| Crystal | Symmetry | System | Method | Remark | Result |
|---|---|---|---|---|---|
| MnFe$_4$B$_2$P | I4/mcm | - | r2SCAN, from the optical spectrum | - | plasma frequency of the conduction electrons 3.61 eV |
| beta-erbium disilicate | - | - | r2SCAN | 4f moments left out | magnetization M 0.00 μB per atom |
| LiNi$_3$O$_4$ | C2/m | - | HSE06 | - | cutoff MFP giving half of the total lattice thermal conductivity at 300 K by the BTE with the HSE06 hybrid functional 51.6 nm; four-phonon scattering fraction for heat-carrying phonons at 300 K (BTE, HSE06) 10.2 % |
| Ag$_2$CdGeSe$_3$S | Cm | - | r2SCAN+rVV10 | - | formation energy from the elements -0.36 eV/atom |
| hafnium indium carbide MAX phase | - | - | phonons alone in r2SCAN, at 300 K | - | electron mean free path λ at 300 K (r2SCAN) 16.2 nm |
| Sn2SiTe6 | C2/c | - | perturbation theory (r2SCAN) | - | high-frequency dielectric constant used as input to AMSET 11.0 |
| Cs$_2$CdSnO$_4$ | I$\bar{4}$ | - | r2SCAN | - | formation energy from the elements -1.58 eV/atom |
| MgGaAl | Pnma | - | r2SCAN | - | formation energy from the elements -0.12 eV/atom |
| SrLaMnNbO$_6$ | Pc | - | r2SCAN | - | volume 13.2 Å^3/atom |
| La4C5Cl2 | C2/m | (201) surface | r2SCAN | - | surface energy 0.67 J/m² |
| stannite CuZn$_2$InS$_4$ | - | - | Boltzmann equation in r2SCAN | - | fraction of the phonon thermal conductivity carried by interband tunneling at 300 K (r2SCAN BTE) 1.00 %; highest-to-lowest directional ratio of lattice thermal conductivity κ$_l$ at 300 K obtained by solving the BTE with r2SCAN force constants 1.01; κ$_{lat}$ along the lowest-conductivity axis (T = 300 K, BTE, r²SCAN) 13.44 W m-1 K-1; ⟨Γ/ω⟩ (phonon BTE, r2SCAN, 300 K) 1.50 %; orientationally averaged κ$_{lat}$ at 300 K from r2SCAN 13.6 W m-1 K-1 |
| SrBiO$_2$I | Cmcm | - | r2SCAN's bands fitted to HSE06's (with spin-orbit coupling) | - | bandgap of the input band structure (HSE06 with SOC) 3.65 eV |
| ordered CuGaTe$_{1.5}$S$_{0.5}$ | C2 | - | r2SCAN | - | K$_0$ 60 GPa |
| YCBr | C2/m | - | r2SCAN | - | minimum plasma frequency over polarization directions 0.33 eV; E$_p$,mid/E$_p$,max of the three principal plasma energies 0.74; flat-surface solar absorptance 54 %; visible light transmission (VLT) at 10 nm film thickness 94 %; localized surface plasmon resonance quality factor −ε$_1$/ε$_2$ at 633 nm 0.00; reflectance at 633 nm 35 % |
| Nb$_3$Fe$_{20}$B$_6$ | Fm$\bar{3}$m | - | r2SCAN+DMFT at 600 K with a fixed double counting | - | DMFT luminous transmittance of a 10 nm thick metallic film 18 %; paramagnetic gap from the DMFT optics calculation 0.0 eV; DMFT optical conductivity integrated up to 0.5 eV, normalized to the band-structure value 96 %; DMFT absorption coefficient at 5000 nm 32.3 per μm; 5000 nm optical reflectivity within DMFT 86 %; flat-surface solar absorptivity calculated by DMFT 36.6 % |
| CuV$_5$O$_{12}$ | C2 | - | r2SCAN+U | - | Debye average elastic wave velocity (v$_m$) 3.38 km s⁻¹; maximum speed of sound in any direction 6.21 km s⁻¹; speed of the slowest acoustic mode in its slowest direction 2.71 km s⁻¹; polycrystalline acoustic impedance 20.3 MRayl; Cahill minimum thermal conductivity κ$_{min}$ at 300 K 1.02 W m-1 K-1 |